Computed values

When orthorhombic CoBa$_{2}$Se$_{2}$O$_{6}$Cl$_{2}$ (#58) (uniaxial strain ε = -1.5% along [010]) is calculated with MACE-MPA-0 (machine-learned potential), the elastic strain energy is 0.598 meV atom⁻¹ and the uniaxial stress (+ tensile, − compressive) is -0.674 GPa.

When rhombohedral Ti$_{4}$CN$_{3}$ (#166) (-1.5% isotropic strain within the (0001) plane) is calculated with CHGNet 0.3.0 (machine-learned potential), the elastic strain energy is 4.189 meV atom⁻¹ and the average in-plane stress (σ$_{xx}$ + σ$_{yy}$)/2 (tensile > 0) is -4.693 GPa.

We ran rVV10 on tetragonal SnTiPb$_{2}$O$_{6}$ (#99) (uniaxial strain ε = -2% along [110]) and found that its elastic strain energy is 2.744 meV atom⁻¹ and its uniaxial stress (+ tensile, − compressive) is -3.052 GPa.

When tetragonal NbTiO$_{4}$ (#119) (-0.8% isotropic strain within the (001) plane) is calculated with CHGNet 0.3.0 (machine-learned potential), the elastic strain energy is 0.980 meV atom⁻¹ and the average in-plane stress (σ$_{xx}$ + σ$_{yy}$)/2 (tensile > 0) is -1.706 GPa.

When tetradymite-type Sb2SeTe2 (R-3m) (-0.8% biaxial strain in the (0001) plane) is calculated with vdW-DF-C09, the elastic strain energy is 0.842 meV atom⁻¹ and the average in-plane stress (σ$_{xx}$ + σ$_{yy}$)/2 (tensile > 0) is -0.611 GPa.

We ran PET-OMat-S (machine-learned potential) on WSiC2 (P3m1) (+0.5% biaxial strain in the (0001) plane) and found that its elastic strain energy is 0.694 meV atom⁻¹ and its average in-plane stress (σ$_{xx}$ + σ$_{yy}$)/2 (tensile > 0) is 1.899 GPa.

When AlNbO4 (Imm2) (+3% biaxial strain in the (001) plane, other dimensions held) is calculated with PET-MAD-S 1.6 (machine-learned potential), the elastic strain energy is 26.29 meV atom⁻¹ and the average in-plane stress (σ$_{xx}$ + σ$_{yy}$)/2 (tensile > 0) is 7.860 GPa.

When hexagonal LaH$_{2}$F (#191) (uniaxial strain ε = +1.6% along [11$\bar{2}$0]) is calculated with LDA, the elastic strain energy is 1.434 meV atom⁻¹ and the uniaxial stress (+ tensile, − compressive) is 1.711 GPa.

We ran MACE-MPA-0 (machine-learned potential) on monoclinic NiRuSi$_{2}$ (#4) (+1% isotropic strain within the (001) plane) and found that its elastic strain energy is 2.219 meV atom⁻¹ and its average in-plane stress (σ$_{xx}$ + σ$_{yy}$)/2 (tensile > 0) is 2.861 GPa.

When gallium antimonide (GaSb) (-3% isotropic strain within the (111) plane) is calculated with GGA-PBE, the elastic strain energy is 19.50 meV atom⁻¹ and the average in-plane stress (σ$_{xx}$ + σ$_{yy}$)/2 (tensile > 0) is -3.575 GPa.

We ran PET-OMAD-S (machine-learned potential) on InTi$_{2}$N MAX phase (uniaxial strain ε = -1.5% along [0001]) and found that its elastic strain energy is 1.781 meV atom⁻¹ and its uniaxial stress (+ tensile, − compressive) is -2.700 GPa.

We ran PET-MAD-S 1.6 (machine-learned potential) on orthorhombic MoWO$_{6}$ (#74) (+1.5% isotropic strain within the (001) plane) and found that its elastic strain energy is 7.215 meV atom⁻¹ and its average in-plane stress (σ$_{xx}$ + σ$_{yy}$)/2 (tensile > 0) is 5.490 GPa.

We ran EAM (force field) on monoclinic Mo$_{5}$W (#10) (uniaxial strain ε = -1.5% along [100]) and found that its elastic strain energy is 3.674 meV atom⁻¹ and its uniaxial stress (+ tensile, − compressive) is -5.090 GPa.

When rhombohedral SnSiGe$_{2}$ (#160) (+2.4% uniaxial deformation along [0001], cell otherwise fixed) is calculated with PET-MAD-S 1.6 (machine-learned potential), the elastic strain energy is 5.443 meV atom⁻¹ and the uniaxial stress (+ tensile, − compressive) is 2.839 GPa.

We ran GGA-PBEsol on RbSO2F (P21/m) (+2% biaxial strain in the (001) plane, other dimensions held) and found that its elastic strain energy is 1.186 meV atom⁻¹ and its average in-plane stress (σ$_{xx}$ + σ$_{yy}$)/2 (tensile > 0) is 0.828 GPa.

We ran GGA-PBEsol on InBNP (P3m1) (-1.6% biaxial strain in the (0001) plane) and found that its elastic strain energy is 7.150 meV atom⁻¹ and its average in-plane stress (σ$_{xx}$ + σ$_{yy}$)/2 (tensile > 0) is -5.233 GPa.

When tetragonal lithium titanium silicate (Li$_{2}$TiSiO$_{5}$) (#129) ((001) biaxial strain, ε$_{∥}$ = +1.5%, ε$_{⊥}$ = 0) is calculated with rigid-ion Morse (force field) (remark: doubtful: it relaxed to a cell whose proportions differ from the given one's by over 8%), the elastic strain energy is 5.562 meV atom⁻¹ and the average in-plane stress (σ$_{xx}$ + σ$_{yy}$)/2 (tensile > 0) is 5.876 GPa.

When trigonal W$_{2}$SSe$_{3}$ (#156) (+0.75% isotropic strain within the (0001) plane) is calculated with LDA, the elastic strain energy is 1.775 meV atom⁻¹ and the average in-plane stress (σ$_{xx}$ + σ$_{yy}$)/2 (tensile > 0) is 1.978 GPa.

We ran MACE-MPA-0 (machine-learned potential) on gamma′-Ni3Al (Pm-3m) (+2.4% uniaxial strain along [001], other dimensions held) and found that its elastic strain energy is 4.017 meV atom⁻¹ and its uniaxial stress (+ tensile, − compressive) is 4.826 GPa.

When hexagonal Mg$_{2}$ScSe$_{3}$F (#187) (+3% isotropic strain within the (0001) plane) is calculated with CHGNet 0.3.0 (machine-learned potential), the elastic strain energy is 8.886 meV atom⁻¹ and the average in-plane stress (σ$_{xx}$ + σ$_{yy}$)/2 (tensile > 0) is 2.156 GPa.

We ran Tersoff (force field) on gallium nitride (GaN) (-1.5% uniaxial deformation along [0001], cell otherwise fixed) and found that its elastic strain energy is 3.091 meV atom⁻¹ and its uniaxial stress (+ tensile, − compressive) is -5.837 GPa.

When tetragonal Zn$_{2}$VSc (#123) (shear strain of +1.2% between the [100] and [001] directions) is calculated with MACE-MPA-0 (machine-learned potential), the elastic strain energy is 0.509 meV atom⁻¹ and the shearing stress (τ) is 0.834 GPa.

When tetragonal HgCdS$_{2}$ (#115) (uniaxial strain ε = +2% along [110]) is calculated with Stillinger-Weber (force field), the elastic strain energy is 2.117 meV atom⁻¹ and the uniaxial stress (+ tensile, − compressive) is 1.371 GPa.

When rhombohedral InCuC$_{2}$O$_{6}$ (#148) (+0.75% isotropic strain within the (0001) plane) is calculated with GGA-PBE, the elastic strain energy is 0.492 meV atom⁻¹ and the average in-plane stress (σ$_{xx}$ + σ$_{yy}$)/2 (tensile > 0) is 1.254 GPa.

When Pt5NiGe2Si2 (Cm) (-2% biaxial strain in the (001) plane) is calculated with GGA-PBEsol (remark: doubtful: it includes the strain energy of another functional's geometry), the elastic strain energy is 17.95 meV atom⁻¹.

We ran MACE-MPA-0 (machine-learned potential) on Zr5Te2Se2 (C2/m) (+1% biaxial strain in the (100) plane) and found that its elastic strain energy is 1.572 meV atom⁻¹ and its average in-plane stress (σ$_{xx}$ + σ$_{yy}$)/2 (tensile > 0) is 1.045 GPa.

We ran GGA-PBE on monoclinic Ag$_{3}$KSe$_{2}$ (#12) (-1.5% isotropic strain within the (010) plane) and found that its elastic strain energy is 1.967 meV atom⁻¹ and its average in-plane stress (σ$_{xx}$ + σ$_{yy}$)/2 (tensile > 0) is -0.839 GPa.

When hexagonal InAg (#187) (uniaxial strain ε = -2% along [11$\bar{2}$0]) is calculated with SevenNet-0 (machine-learned potential), the elastic strain energy is 0.088 meV atom⁻¹ and the uniaxial stress (+ tensile, − compressive) is -0.070 GPa.

We ran rigid-ion Morse (force field) on orthorhombic strontium titanate (SrTiO$_{3}$) (#74) (uniaxial strain ε = -0.5% along [100]) (remark: doubtful) and found that its elastic strain energy is 0.247 meV atom⁻¹ and its uniaxial stress (+ tensile, − compressive) is -1.296 GPa.

We ran PBEsol+D3(BJ)+U on trigonal ZnCdSSe (#156) (-1.5% isotropic strain within the (0001) plane) and found that its elastic strain energy is 3.750 meV atom⁻¹ and its average in-plane stress (σ$_{xx}$ + σ$_{yy}$)/2 (tensile > 0) is -1.640 GPa.

We ran PET-OMat-S (machine-learned potential) on rhombohedral AlGaSb$_{2}$ (#160) (uniaxial strain ε = -1.5% along [11$\bar{2}$0]) and found that its elastic strain energy is 1.756 meV atom⁻¹ and its uniaxial stress (+ tensile, − compressive) is -1.220 GPa.

When rhombohedral ZnMn$_{2}$CdTe$_{4}$ (#160) (+1.6% uniaxial deformation along [11$\bar{2}$0], cell otherwise fixed) is calculated with SevenNet-l3i5 (machine-learned potential), the elastic strain energy is 1.374 meV atom⁻¹ and the uniaxial stress (+ tensile, − compressive) is 0.844 GPa.